Calculated properties

SnNiPd in P6̄2m, #189, (101̄0)-oriented surface, slab thickness = 12.2 Å by MACE-MPA-0 (machine-learned potential) -> surface energy 1.3 J/m²
Cd₅MgS₂Se₄ in R3, #146, P incorporated on the Se sublattice (PSe) (next to 3 Cd and 1 Mg), sublattice concentration 1/8 by r²SCAN+D3(BJ) -> total spin magnetic moment of the cell 1 μB, maximum local spin moment 0.425 μB
SrPb2O2Cl2 in C2/m, sheet, 2 layers by HISS -> theoretical minimum direct band gap 4.092 eV
Al₂GeSe in I4̄2d, #122 by DFT (PBEsol) -> average electron effective mass 0.32 m_0
SnZrO₄ in I4₁/a, #88 by DFT (PBEsol) -> ΔH_f -2.6 eV/atom
NiV₇ in I4/mmm, #139, Co incorporated on the Ni sublattice (Co_Ni), sublattice concentration 1/4 by DFT (PBEsol) -> ΔE_sub -0.2 eV
zinc(II) bromide in I4̄2d, #122, (110)-oriented surface, slab thickness = 10.2 Å by DFT (PBEsol) -> electron affinity (EA) 3.9 eV
ZnCdMg₂O₄ in P3m1, #156, N incorporated on the O sublattice (NO) (next to 1 Cd and 3 Zn), sublattice concentration 1/16 by SevenNet-l3i5 (machine-learned potential) -> ΔE_sub 4.0 eV
γ-YPS, Cd incorporated on the Y sublattice (CdY), sublattice concentration 1/8 by AM05 -> total spin magnetic moment of the cell 0.993 μB, maximum local spin moment 0.179 μB
Cd₂MgSSe₂ in Cmc2₁, #36 by SCAN0 -> theoretical largest gap near E_F 3.410 eV, theoretical energy gap between occupied and unoccupied states 3.410 eV
SrH₂S₂ in P3̄m1, #164, two-dimensional (2D) nanosheet, number of layers: 4 by r²SCAN+D3(BJ) -> average electron effective mass 0.66 m_0
palmierite-type Mo₂PbK₂O₈ by r2SCAN meta-GGA -> theoretical bandgap 3.7 eV
Hg3SSeTe in Imm2, As substituting for S, 1 in 5 by HSE06 hybrid DFT (remark: doubtful) -> total spin magnetic moment of the cell 0.500 μB, maximum local spin moment 0.116 μB
Mg2CuAs2O8 in P-1, (001) surface, 12.4 Å film by r2SCAN meta-GGA -> total magnetic moment per atom 0.1 μB per atom
PdLi₂Br₆ in P3̄1m, #162, two-dimensional (2D) nanosheet, number of layers: 3 by vdW-DF2 -> VBM depth below vacuum 7.3 eV
CuAuZr, film, in (100) orientation,, about 8 Å thick, with titanium in place of the outermost gold by DFT (PBEsol) -> average nearest-neighbor distance 2.684 Å, out-of-plane distance between the outermost atoms 6.794 Å, nearest-neighbor distance between a substituted site and the rest of the film 2.639 Å
ordered Hf₀.₅Zr₀.₅Ag in P4mm, #99 by DFT (PBEsol) -> average volume per atom 19 Å3/atom
CeRuAsO in P4/nmm by PET-OMat-S (machine-learned potential) -> average volume per atom 17 Å3/atom
Ru₂NbZr in Fm3̄m, #225 by r2SCAN meta-GGA -> a 6.413 Å
SnAg₂BeTeS₃ in P1, #1 by HSE06 hybrid DFT -> average distance between each Te atom and its closest neighbour 2.475 Å
magnesium difluoride in Pbcn, #60, (010)-oriented surface, slab thickness = 11.1 Å by DFT (PBEsol) -> electron affinity (EA) 2.1 eV
LiO3 in Imm2, (010) surface, 5.0 Å film by HISS (remark: doubtful: it includes the strain energy of another functional's geometry) -> surface energy 0.4 J/m²
SnSi₆C₄Ge₃ in P1, #1, B incorporated on the Si sublattice (BSi) (site 1 of 6), sublattice concentration 1/18 by r²SCAN+SOC (remark: doubtful: it includes the strain energy of another functional's geometry) -> ΔE_sub 1.6 eV
CoPd7 in Fm-3m by PBEsol+DMFT -> largest long-lived d-shell local moment in the paramagnetic state 1.942 μB, max. instantaneous d moment 2.005 μB